Simulation summary

| Compound | Space group | System | Theory | Remark | Result |
|---|---|---|---|---|---|
| tetragonal HfTa₂Ru₃ | P4/mmm | - | MS1 | - | density of electronic states g(E) within roughly 0.2 eV on either side of the Fermi level 1.073 states/eV per atom |
| chalcopyrite MgSnSb₂ | - | - | r2SCAN | - | volume per atom 34.8 Å³/atom |
| trigonal BaMgAg₂Al₂ | P3̄m1 | - | r2SCAN | without LO-TO splitting | highest Γ-point phonon frequency 267 cm⁻¹ |
| rhombohedral Ba₂AuO₂Cl | R3̄m | +2% isotropic strain within the (112̄0) plane | r2SCAN | without LO-TO splitting | highest Γ-point phonon frequency 581 cm⁻¹ |
| tetragonal ordered Al₂CS₀.₅Se₀.₅ | I4̄ | - | PET-OMat-S (machine-learned potential) | - | Voigt–Reuss–Hill shear modulus 65.82 GPa; aggregate Young's modulus Y (VRH) 163.5 GPa; elastic stiffness constant C11 168.1 GPa; elastic stiffness constant C12 69.00 GPa; elastic stiffness constant C13 79.98 GPa; elastic stiffness constant C33 157.3 GPa |
| SrAu4P2 | R-3m | - | PBEsol | - | bulk modulus K 89 GPa |
| monoclinic CaGeS₂ | Pm | - | PBEsol | doubtful | average electronic part of the relative permittivity 12.44; zero-frequency electronic refractive index (directional average) 3.527 |
| tetragonal Ca₂AlNbO₆ | I4/m | - | PBEsol | doubtful | me* 1.38 m₀ |
| trigonal ordered Cd₀.₃₇₅Hg₀.₂₅Zn₀.₃₇₅S | P3m1 | under an applied pressure of 4.5 GPa | PET-MAD-S 1.6+D3(BJ) (machine-learned potential) | - | volume per atom 21.5 Å³/atom |
| SnSi2 | I41/amd | -0.75% biaxial strain in the (001) plane | GFN1-xTB (tight binding) | - | E_strain 0.863 meV per atom; half-trace of the in-plane stress tensor (compression negative) -0.745 GPa |
| tetragonal ZrZnSn₂ | P4/mmm | lattice parameters set to ZrZnAl₂ values | PBEsol | - | calculated band gap 0.00 eV |
| tetragonal VGeS₄ | I4₁md | - | r2SCAN+D3(BJ) | - | E_form -0.56 eV atom⁻¹ |
| Mo2Zn | P-3m1 | - | PBEsol | - | elastic stiffness constant C13 132.2 GPa; elastic stiffness constant C33 380.7 GPa; elastic stiffness constant C44 59.26 GPa; free-carrier plasma energy averaged over all directions 5.160 eV; unscreened plasma energy in the basal plane 5.383 eV; ħω_p,c 4.683 eV |
| rhombohedral CdHfO₃ | R3̄ | - | r2SCAN | - | lowest optical phonon frequency at Γ (imaginary shown as negative) 105.9 cm⁻¹ |
| LaYS2 | P4/mmm | - | MACE-MPA-0 (machine-learned potential) | - | elastic stiffness constant C44 25.45 GPa; Poisson's ratio (Hill) 0.285; longitudinal sound speed in the polycrystalline material 5.246 km/s; transverse wave speed cT in a polycrystalline solid 2.874 km/s; elastic-constant Debye temperature TD 333.2 K |
| tetragonal Hf₂V | P4/nmm | - | LAK | - | density of electronic states g(E) within roughly 0.4 eV on either side of the Fermi level 1.115 states/eV per atom |
| monoclinic KTl₂InBr₄ | P2/m | - | PBEsol | - | lowest optical phonon frequency at Γ (imaginary shown as negative) 19.94 cm⁻¹; average electronic part of the relative permittivity 4.871; zero-frequency electronic refractive index (directional average) 2.207 |
| rhombohedral Sn₃C | R3̄m | - | PBEsol | - | ρλ product along [001] 11.16 10⁻¹⁶ Ω m² |
| monoclinic Ca₂PbBr₆ | C2/m | -1.2% isotropic strain within the (001) plane | HSE06+D3(BJ) | - | volume per atom 31.9 Å³/atom |
| cubic MnGa | P2₁3 | under an applied pressure of 10 GPa | SCAN | - | density of electronic states g(E) within roughly 0.2 eV on either side of the Fermi level 0.564 states/eV per atom; spin polarization ratio near the Fermi energy -63.30 %; largest on-site spin moment 3.130 Bohr magnetons |
| cubic MgHe₂TiF₆ | Fm3̄m | - | PBEsol | - | Voigt–Reuss–Hill shear modulus 43.61 GPa; aggregate Young's modulus Y (VRH) 111.3 GPa; elastic stiffness constant C11 199.3 GPa; elastic stiffness constant C12 24.80 GPa; elastic stiffness constant C44 26.33 GPa |
| trigonal Zn₆S₃Se₂Te | P3m1 | -0.75% isotropic strain within the (0001) plane | SevenNet-l3i5+D3(BJ) (machine-learned potential) | without LO-TO splitting | highest Γ-point phonon frequency 318 cm⁻¹ |
| tetragonal CuAu₂InSb₂ | P4̄m2 | - | TPSS | doubtful: it includes the strain energy of another functional's geometry | E_form 0.07 eV atom⁻¹ |
| monoclinic Mo₃Pt | P2/m | - | HSE12s | - | density of electronic states g(E) within roughly 0.2 eV on either side of the Fermi level 0.606 states/eV per atom; Fermi-surface average of vF 4.927 10⁵ m/s |